DFT results

Formula & Space group & Case & Method & Remark & Result \\
\hline
Zn₂Rh₂Ba & No. 139 & strontium substitutional on barium (Sr_Ba), 1-in-5 replacement & BEEF-vdW & - & density of states within about 0.4 eV of the Fermi energy 0.534 states/eV per atom \\
MgSc3N & P1 & O substituting for N (site 2 of 2), 1 in 6 & DFT (LDA) & - & density of states within about 0.4 eV of the Fermi energy 0.980 states/eV per atom \\
Sr2ZnGa4Ge3 & P-4m2 & neutral Ge vacancy (4-fold site), 40-atom cell & DFT-r2SCAN & - & density of states within about 0.4 eV of the Fermi energy 0.272 states/eV per atom \\
NbZr₂Hf₂S₁₀ & No. 164 & neutral missing zirconium atom (v_Zr), periodic cell with 45 atoms & r2SCAN+SOC & doubtful: the cells may differ in a second way, such as a distortion that only some of them made, so their differences needn't come from the stated change & density of states within about 0.4 eV of the Fermi energy 0.114 states/eV per atom \\
NbWMoS6 & P3m1 & - & HSE12 & - & density of states within about 0.4 eV of the Fermi energy 0.203 states/eV per atom \\
Ti4CdCu & Pmmn & - & DFT-HSE06 & - & density of states within about 0.4 eV of the Fermi energy 0.474 states/eV per atom \\
RhZrAs & No. 157 & neutral missing arsenic atom (v_As) (next to 3 Rh and 6 Zr), periodic cell with 27 atoms & r2SCAN+rVV10 & doubtful: the average over energy may be far from the value at the Fermi level itself, and can even change the other way & density of states within about 0.4 eV of the Fermi energy 0.606 states/eV per atom \\
CuAuBa & No. 187 & - & DFT-HSE06 & doubtful & density of states within about 0.4 eV of the Fermi energy 0.325 states/eV per atom \\
NbNaRb₂OF₅ & No. 107 & neutral missing rubidium atom (v_Rb), periodic cell with 30 atoms & DFT-r2SCAN & doubtful: the average over energy may be far from the value at the Fermi level itself, and can even change the other way & density of states within about 0.4 eV of the Fermi energy 0.289 states/eV per atom \\
Zn₃AgAu₄Sr₂ & No. 21 & nickel substitutional on zinc (Ni_Zn) (5-fold site), 1-in-9 replacement & DFT (LDA) & - & density of states within about 0.4 eV of the Fermi energy 0.407 states/eV per atom \\
Al₁₂MoW₂Ti & No. 25 & neutral molybdenum-on-tungsten antisite (Mo_W) (site 2 of 2), periodic cell with 32 atoms & DFT-PBEsol & - & density of states within about 0.4 eV of the Fermi energy 0.427 states/eV per atom \\
Sc₅AsTe₅ & No. 12 & neutral tellurium-on-scandium antisite (Te_Sc) (site 1 of 3), periodic cell with 33 atoms & DFT-PBEsol & - & density of states within about 0.4 eV of the Fermi energy 0.334 states/eV per atom \\
Ni₅Co₂Mn & No. 42 & - & MGGAC & - & density of states within about 0.4 eV of the Fermi energy 0.730 states/eV per atom; spin polarisation in the vicinity of the Fermi level -61.00 %; maximum local spin moment 3.691 Bohr magnetons \\
NbHf₂CN₂ & No. 107 & tantalum substitutional on hafnium (Ta_Hf) (next to 4 C and 2 N), 1-in-10 replacement & DFT-HSE06 & - & density of states within about 0.4 eV of the Fermi energy 0.251 states/eV per atom \\
Hf2Zr5MoC4N4 & Fmm2 & close pair & SG4 & - & density of states within about 0.4 eV of the Fermi energy 0.272 states/eV per atom \\
SnAl₃IrY₃Ge & No. 143 & neutral carbon at an interstitial site (Cᵢ), periodic cell with 27 atoms & DFT-PBEsol & - & density of states within about 0.4 eV of the Fermi energy 0.357 states/eV per atom \\
TiCuAl4 & I4/mmm & - & mBEEF & - & density of states within about 0.4 eV of the Fermi energy 0.719 states/eV per atom \\
Cu₄Ti₃Ge₂ & No. 157 & - & r2SCAN+rVV10 & - & density of states within about 0.4 eV of the Fermi energy 0.488 states/eV per atom \\
AlB₃N₃As & No. 6 & neutral missing nitrogen atom (v_N) (site 2 of 3), periodic cell with 32 atoms & DFT-HSE06 & - & density of states within about 0.4 eV of the Fermi energy 0.083 states/eV per atom \\
MoSi2-type PdTi₂ & No. 139 & - & WC & - & density of states within about 0.4 eV of the Fermi energy 0.785 states/eV per atom \\
In₄AuPdLa₁₂ & No. 189 & - & DFT-HSE06 & - & density of states within about 0.4 eV of the Fermi energy 1.002 states/eV per atom; Hill-averaged shear modulus G_H 16.15 GPa; VRH Young's modulus 42.50 GPa; stiffness matrix element C11 59.59 GPa; stiffness matrix element C12 24.77 GPa; stiffness matrix element C13 32.60 GPa \\
MgAu5Cu4 & P4/mmm & neutral Cu vacancy (next to 8 Au and 6 Cu), 40-atom cell & DFT-PBEsol & - & density of states within about 0.4 eV of the Fermi energy 0.295 states/eV per atom \\
Sn₃In₂Ba₃ & No. 11 & - & GAM & - & density of states within about 0.4 eV of the Fermi energy 0.550 states/eV per atom \\
In₂Zn & No. 225 & tin substitutional on indium (Sn_In), 1-in-16 replacement & DFT-r2SCAN & doubtful & density of states within about 0.4 eV of the Fermi energy 0.299 states/eV per atom \\
Pd₆HfSc & No. 123 & nickel substitutional on palladium (Ni_Pd) (next to 4 Hf and 8 Pd), 1-in-24 replacement & DFT-HSE06 & doubtful: the average over energy may be far from the value at the Fermi level itself, and can even change the other way & density of states within about 0.4 eV of the Fermi energy 0.167 states/eV per atom \\
FeIr2 & P21/m & neutral H interstitial, 24-atom cell & DFT-PBEsol & - & density of states within about 0.4 eV of the Fermi energy 1.040 states/eV per atom; spin polarisation in the vicinity of the Fermi level 0.47 %; total magnetic moment per cell 0.126 Bohr magnetons; maximum local spin moment 2.234 Bohr magnetons \\
ordered Sn₀.₃₁₂₅Ge₀.₃₇₅Si₀.₃₁₂₅ & No. 156 & neutral missing tin atom (v_Sn) (next to 3 Ge and 1 Si), periodic cell with 64 atoms & BEEF-vdW & - & density of states within about 0.4 eV of the Fermi energy 0.152 states/eV per atom \\
WSe₃ (tungsten triselenide) & No. 63 & - & DFT (LDA) & - & density of states within about 0.4 eV of the Fermi energy 0.477 states/eV per atom \\
GaPd₂MgSr & No. 119 & aluminum substitutional on gallium (Al_Ga), 1-in-5 replacement & DFT-r2SCAN & - & density of states within about 0.4 eV of the Fermi energy 0.433 states/eV per atom \\
OsSr₃O₆ & No. 2 & neutral missing strontium atom (v_Sr) (5-fold site), periodic cell with 30 atoms & OFR2 & doubtful: the cell, or its vacuum, may be too small for this result & density of states within about 0.4 eV of the Fermi energy 0.427 states/eV per atom \\
Al₄PtCoRu₂ & No. 65 & neutral platinum-on-ruthenium antisite (Pt_Ru), periodic cell with 32 atoms & DFT-HSE06 & - & density of states within about 0.4 eV of the Fermi energy 0.192 states/eV per atom; spin polarisation in the vicinity of the Fermi level 5.49 %; total magnetic moment per cell 3.393 Bohr magnetons; maximum local spin moment 1.459 Bohr magnetons \\
Sn3Ge7Si2 & P3m1 & Al substituting for Sn (next to 1 Ge and 3 Sn), 1 in 9 & r2SCAN+SOC & doubtful & density of states within about 0.4 eV of the Fermi energy 0.083 states/eV per atom \\